DFT results

Sr2PtRh3 (R-3m) by DFT (PBEsol) -> incompressibility 129 GPa
SrSnSe$_2$ (R$\bar{3}$m) by DFT (PBEsol) -> incompressibility 50 GPa
BTaO$_4$ (I4$_1$/amd) by DFT (r2SCAN) -> incompressibility 299 GPa
Ba$_2$CaV$_2$O$_8$ (R$\bar{3}$m) by DFT (PBEsol) -> incompressibility 84 GPa
TeAsCl (P3m1) by rVV10 -> incompressibility 35 GPa
Al$_2$S$_2$IBr (Cm) by rev-vdW-DF2 -> incompressibility 15 GPa
TaNi$_6$Sn (P4/mmm) by MACE-MPA-0 (machine-learned potential) -> incompressibility 190 GPa
Rb$_2$TiF$_4$Cl$_2$ (C2/m) by SevenNet-0 (machine-learned potential) -> incompressibility 15 GPa
Sr$_3$InO (Pm$\bar{3}$m) by SevenNet-l3i5 (machine-learned potential) -> incompressibility 38 GPa
InGa$_4$N$_5$ (Imm2) by PET-OMAD-S (machine-learned potential) -> incompressibility 168 GPa
Zn$_2$Cd$_2$STe$_3$ (C2) by PET-MAD-S 1.6 (machine-learned potential) -> incompressibility 47 GPa
Nb3Mo3AgAl (R3) by MACE-MPA-0 (machine-learned potential) -> incompressibility 167 GPa